Simulation summary

orthorhombic Ca₃Ge₂Si₂ (Immm, no. 71)
functional: DFT (r2SCAN)
reflectance trough wavelength: 620 nm
R_min at the reflectivity dip: 28 %

Y2Fe2Si2B (C2/m)
functional: DFT (r2SCAN)
ρ × λ (worst axis): 92.1 ×10⁻¹⁶ Ω m²

orthorhombic Sr₃Pd₄In₄ (Immm, no. 71)
functional: DFT (r2SCAN)
ε″ (interband, 0.5 eV): 55
ε″ (interband, 0.75 eV): 38
ε″ (interband, 1 eV): 29
ε″ (interband, 1.25 eV): 31
ε″ (interband, 1.5 eV): 24
ε″ (interband, 2 eV): 11

La4RuIn2 (P21/m)
functional: DFT (r2SCAN)
La 5d PDOS per atom integrated over occupied states: 2.1
occupied La 5d band center relative to the Fermi level: -1.60 eV
La 4f PDOS per atom integrated over occupied states: 0.2
occupied La 4f band center relative to the Fermi level: -1.40 eV
Ru 4d PDOS per atom integrated over occupied states: 7.3
occupied Ru 4d band center relative to the Fermi level: -2.22 eV

ZrP2Se6 (R3)
functional: r2SCAN+rVV10
rigidity modulus: 12.5 GPa
tensile modulus: 30.4 GPa
Poisson's ratio: 0.21
theoretical density: 4.26 g cm⁻³
K: 16.0 GPa
elastic anisotropy index Aᵁ: 1.5

cubic TmHg (Pm3̄m, no. 221)
functional: DFT (r2SCAN)
R(450 nm): 54 %
R(550 nm): 50 %
R(633 nm): 50 %
R(650 nm): 50 %

orthorhombic RhPdPt (Pmmn, no. 59)
functional: DFT (r2SCAN)
magnetic moment per atom: 0.00 Bohr magnetons per atom

monoclinic K₃(HF)₂(HSO₄)(SO₄) (C2, no. 5)
functional: DFT (r2SCAN)
effective mass of electrons at an angle of 15° to the crystallographic c axis: 0.57 m₀
electron effective mass perpendicular to that direction: 0.55 m₀